Computed values

DFT-r2SCAN run on monoclinic HfO₂ (No. 14), F-on-O substitution paired with a Sr-on-Hf substitution (F_O–Sr_Hf), charge -1, on the O site with 3 Hf at 2.04 to 2.14 Å finished: Bader charge on a single O atom at 3.6 Å from the defect centre, the higher of 2 distinct values there = -1.30 e, Bader atomic charge at a single O site (distance to defect centre: 4.6 Å) = -1.35 e